Task: estimate the DFT-r2SCAN result for YAg₂Al₃ (space group P6/mmm).
Answer: electrons per atom (filled shells, Y 4d) 2.1, band centre from the Fermi level (filled shells, Y 4d) -2.48 eV, electrons per atom (filled shells, Ag 4d) 9.7, band centre from the Fermi level (filled shells, Ag 4d) -6.38 eV, electrons per atom (filled shells, Al 3p) 2.5 and band centre from the Fermi level (filled shells, Al 3p) -3.79 eV

Q: What does r2SCAN+rVV10 give for Pt2IrSe6 (space group C2/m)?
A: The absorption of a small sphere in water (400 to 700 nm) is 12 μm²/μm³ and the absorption of a small sphere in water (700 to 1350 nm) is 5.3 μm²/μm³.

Q: What does DFT-r2SCAN give for BaSnGe3O9 (space group P-6c2)?
A: The hole mass (in the ab plane) is 11 m_e and the hole mass (along c) is 2.3 m_e.

Task: estimate the DFT-r2SCAN result for Ba8Bi4O17 (space group P1).
Answer: elastic constant (C11) 147 GPa, elastic constant (C12) 73.3 GPa, elastic constant (C13) 52.5 GPa, elastic constant (C22) 138 GPa, elastic constant (C23) 46.8 GPa and elastic constant (C33) 99.7 GPa